Calculated properties

crystal	symmetry	system	functional	work function Φ [eV]
Al2IrO6 (100)	P42/mnm, tetragonal	terminated by O (out of 3 O) over 2 O (out of 3 O) and Al2Ir	r²SCAN	6.87
C3Ca4N2Ni3 (001)	C2/m, monoclinic	terminated by Ca over N	r²SCAN	2.28
Cu10Hg3S20Sn5Zn2 (001)	C2, monoclinic	terminated by S over Cu, S, Sn, S, Cu, S, Hg, S, Cu and S	r²SCAN	6.08
CuNi2Ti (001)	Pmmn, orthorhombic	terminated by Ti over Cu	r²SCAN	4.29
GeScSe5Sr2 (010)	Cmc21, orthorhombic	terminated by a half layer of Se over Se	r²SCAN+rVV10	4.20
NbRu (001)	P4/mmm, tetragonal	terminated by Ru over Nb	r²SCAN	4.22
In2LaPd4Sr (10-10)	P-6m2, hexagonal	terminated by 2 In over LaPd2	r²SCAN	4.02
CdSnAs2	P-4m2	(101) surface, ending in CdSn over 2 As	r²SCAN+rVV10	4.56
ScRhAu2	P4/mmm	(100) surface, ending in ScAu over RhAu	r²SCAN	4.38
PdPrSn (0001)	P-62m, hexagonal	terminated by Pd2Sn3 over Pr3Pd	r²SCAN	4.61
Bi8Te3	R-3m	(0001) surface, ending in Bi over Bi, Bi, Bi and Bi	r²SCAN+rVV10	4.11
Ir6MnW (100)	P4/mmm, tetragonal	terminated by MnIr over 2 Ir	r²SCAN	4.34
Cu2DyGe2 (101)	I4/mmm, tetragonal	terminated by Cu over Ge	r²SCAN	4.80
Nb5Ni4P4 (001)	I4/m, tetragonal	terminated by Nb5Ni4P4 over Nb5Ni4P4	r²SCAN	4.25
kesterite Cu2Se4SnZn (001)	-	terminated by a half layer of Se over CuSn	r²SCAN	5.77
GeRhTa (100)	Pnma, orthorhombic	terminated by Ta over Rh	r²SCAN	3.78